Within a mean-field microkinetic model on RPBE//rev-vdW-DF2 (worse than guessing on published processes), thermal MoSi2 ALD (MoCl4 → SiH3N(CH3)2) on the Si-terminated (10-11) face of hexagonal-phase MoSi2 (doses: 10 Pa for 2 s then 100 Pa for 10 s, with 5 s purges) (remark: this model missed its lab check; some by-products' volatility is assumed; saturation is unsure, as dense layers rebuild the surface; no growth of MoSi2; that may be false, as this functional puts deposition too far uphill) is found to have a net Mo gain per ALD cycle at a substrate temperature of 100 °C of 0.00 atoms/nm², a net Si gain per ALD cycle at a substrate temperature of 100 °C of 0.00 atoms/nm², a net Mo gain per ALD cycle at a substrate temperature of 200 °C of 0.00 atoms/nm², a net Si gain per ALD cycle at a substrate temperature of 200 °C of 0.00 atoms/nm², a net Mo gain per ALD cycle at a substrate temperature of 300 °C of 0.00 atoms/nm² and a net Si gain per ALD cycle at a substrate temperature of 300 °C of -0.025 atoms/nm².
thermal ALD, film: Mo5Si3, starting surface: Mo5Si3(110), Si-terminated, pulse sequence: MoO2Cl2, SiH3CH3 (doses: 10 Pa for 2 s then 100 Pa for 10 s, with 5 s purges) was studied in a mean-field microkinetic model on r²SCAN+rVV10//rev-vdW-DF2 (worse than guessing on published processes) (remark: this model missed its lab check; some by-products' volatility is assumed; saturation is unsure, as dense layers rebuild the surface; no growth of Mo5Si3, with solid C favoured; that may be false, as this functional puts deposition too far uphill), where its net Mo gain per ALD cycle at a substrate temperature of 100 °C equals 0.00 atoms/nm², its net Si gain per ALD cycle at a substrate temperature of 100 °C equals 0.00 atoms/nm², its net Mo gain per ALD cycle at a substrate temperature of 200 °C equals 0.00 atoms/nm² and its net Si gain per ALD cycle at a substrate temperature of 200 °C equals 0.00 atoms/nm².